Simulation summary

formula & symmetry & method & calculated band gap [eV] \\
\hline
SnRu₂Se₄ & P1 & r2SCAN+rVV10 & 0.00 \\